Simulation summary

HSE06 + spin-orbit coupling gives holes in Ge2TeSe [R3m] a (S²σ/τ)_max at T = 600 K subject to abs(S) ≥ 100 μV/K of 12 ×10¹⁰ W/(m K² s) and a (S²σ/τ)_max at T = 900 K subject to abs(S) ≥ 100 μV/K of 24 ×10¹⁰ W/(m K² s).

r²SCAN + spin-orbit coupling predicts that p-type carriers in LaCuSnSe3 [P21/m] (remark: The undoped crystal's own electrons and holes change the coefficient by 10 μV/K or more up to 10¹⁸ per cm³ at 900 K, and the second set's often at heavier doping and lower temperature too. Those values hang on the gap, and on giving electrons and holes the same relaxation time. r2SCAN usually makes a gap too narrow) has a peak thermoelectric power factor per relaxation time at 300 K of 6.5 ×10¹⁰ W/(m K² s), a peak thermoelectric power factor per relaxation time at 600 K of 16 ×10¹⁰ W/(m K² s) and a peak thermoelectric power factor per relaxation time at 900 K of 23 ×10¹⁰ W/(m K² s).